We ran r2SCAN on interstitial hydrogen in amorphous InGaZnO4 (q = -1, d(H–Zn) = 1.64 Å, d(H–Ga) = 1.68 Å, d_min(H···O) = 2.38 Å) (remark: a learned potential made the glass; this method's wavenumbers just missed their lab check) and found that its largest harmonic wavenumber of the hydrogen vibrations is 1794 1/cm and its Bader net charge on hydrogen is -0.45 e.